Computed values

Calculations on Ba on Hf's site next to W on Hf's site in monoclinic HfO2 (space group P21/c) (charge -1, spin 1/2, about C1 symmetry, nucleus: O with 1 W at 2.11 Å and 3 Hf at 2.20 to 2.30 Å, 2.11 Å from the atom with the most spin) with r²SCAN on HSE06 geometries (remark: the sign means little, as η is near 1) yield an e²qQ/h for ¹⁷O of -1.50 MHz.